Simulation summary

r2SCAN run on CaNiSi2 (R-3m) finished: Debye temperature from elastic constants = 486.6 K
r2SCAN+D3(BJ) run on In3Al3Se2Te4 (Cm), +0.5% biaxial strain in the (001) plane finished: calculated minimum direct band gap = 1.587 eV
MACE-MPA-0 (machine-learned potential) run on WGa8 (I4/mmm) finished: V/N = 17.2 Å³/atom
HSE06 run on La2O3 (P-3m1), on the lattice of Pu2O3 (remark: doubtful: it relaxed to a cell whose proportions differ from the given one's by over 8%) finished: calculated E_gap = 5.08 eV [lab value: unstrained La2O3 (P-3m1): band gap 6.0 eV (indirect, approximate)]
MACE-MPA-0 (machine-learned potential) run on NaLaTi2O6 (P4/mmm) finished: E_f = -3.19 eV atom⁻¹
PBEsol run on LaInCu2Te4 (P2/m) finished: E_f = -0.51 eV atom⁻¹
rVV10 run on C18H10F2N2O4 (P-1), at 3 GPa finished: near-Fermi-level density of states (DOS, window half-width ≈ 0.4 eV) = 0.080 states/eV per atom
MS0 run on W3VSe8 (P-6m2) (remark: doubtful: it includes the strain energy of another functional's geometry) finished: E_f = -0.55 eV atom⁻¹